DFT results

Pca2₁ HfO2 with 3.12% Mn on cation sites, compensated by vacancies on 1.56% of O sites, σ = 0, one Hf31MnO63 SQS supercell, coherent polarization reversal with polar/spacer layer exchange by r2SCAN+rVV10 (remark: another path to the same state is lower) -> cell volume per cation at the saddle point 35.22 Å^3, theoretical band gap (at the transition state) 1.96 eV
cation-codoped polar orthorhombic ZrO2 containing Y (6.25% of cation sites) and Ta (6.25% of cation sites), σ = 0, single SQS configuration, Zr28Y2Ta2O64 by r2SCAN+rVV10 -> cell volume normalized per cation site 34.02 Å^3, average anion off-centring along the polar direction, relative to the fluorite sites 0.286 angstrom
Pca2₁ HfO2 with 6.25% Yb on cation sites, compensated by vacancies on 1.56% of O sites, σ = 0, Hf30Yb2O63 SQS (one configuration), lowest path found for P reversal of 32 f.u., no constraint on the path by r2SCAN+rVV10 (remark: 4f levels left out) -> cell volume per cation at the saddle point 33.13 Å^3, theoretical band gap (at the transition state) 3.79 eV
Ca/Si co-doped zinc-blende AlN (8.33% Ca and 8.33% Si, as fractions of cation sites), σ = 0, single SQS configuration, Al40Ca4Si4N48 by r2SCAN+rVV10 -> cell volume normalized per cation site 21.53 Å^3
Pca2₁ Hf0.5Zr0.5O2 with 3.12% Ca on cation sites, compensated by vacancies on 1.56% of O sites, biaxially strained (+1%) (111) film, single Zr16Hf15CaO63 SQS, coherent polarization reversal by exchange of the polar and nonpolar spacer layers by r2SCAN+rVV10 -> cell volume per cation at the saddle point 33.90 Å^3, theoretical band gap (at the transition state) 4.33 eV
polar orthorhombic (Pca2_1) Hf0.5Zr0.5O2, Nb on 12.5% of cation sites, compensating cation vacancies on 3.12% of cation sites, σ = 0, single SQS configuration, Zr14Hf13Nb4O64 by r2SCAN+rVV10 -> cell volume normalized per cation site 33.23 Å^3, average anion off-centring along the polar direction, relative to the fluorite sites 0.298 angstrom
w-Al0.75Sc0.25N with Ca at 12.5% of the metal sites and charge-balancing vacancies at 4.17% of the N sites, σ = 0, single SQS configuration, Al30Sc12Ca6N46 by r2SCAN+rVV10 -> cell volume normalized per cation site 23.66 Å^3, lattice parameter ratio c/a 1.487, mean u parameter 0.4200
wurtzite polymorph of GaN with As substituting for 2.08 of every 100 anions, unstrained Ga48N47As supercell by r2SCAN+rVV10 -> cell volume normalized per cation site 22.97 Å^3, lattice parameter ratio c/a 1.629, mean u parameter 0.3766
Pca2₁ ZrO2 with 3.12% Be on cation sites, compensated by vacancies on 1.56% of O sites, unstressed, one Zr31BeO63 SQS, uniform polarization inversion, SA-type oxygen displacement across the cation planes, Pbcm structure on the path by r2SCAN+rVV10 -> cell volume per cation at the saddle point 32.91 Å^3, theoretical band gap (at the transition state) 3.48 eV
tetragonal (P42/nmc) Hf0.5Zr0.5O2 with Sc on 6.25% of the cation sites and compensating vacancies on 1.56% of the O sites, clamped to the polar phase's (111) plane at -3% biaxial strain, in its own lowest orientation, one quasi-random Hf15Zr15Sc2O63 cell by r2SCAN+rVV10 (remark: the tetragonal cell is distorted, and is tetragonal only on average) -> cell volume normalized per cation site 34.03 Å^3, mean biaxial stress (tension positive) 0.1 GPa
lanthanum–cerium co-doped tetragonal Hf0.5Zr0.5O2 (P42/nmc), on 12.5% and 6.25% of cation sites respectively, with 3.12% of O sites vacant as compensation, σ = 0, single SQS configuration, Hf13Zr13La4Ce2O62 by r2SCAN+rVV10 (remark: the tetragonal cell is distorted, and is tetragonal only on average) -> cell volume normalized per cation site 34.98 Å^3
Sn-doped polar orthorhombic ZrO2 (Pca2₁) with Sn on 18.8% of cation sites, σ = 0, one Zr26Sn6O64 SQS supercell, coherent polarization reversal with polar/spacer layer exchange by r2SCAN+rVV10 -> cell volume per cation at the saddle point 35.95 Å^3, theoretical band gap (at the transition state) 4.51 eV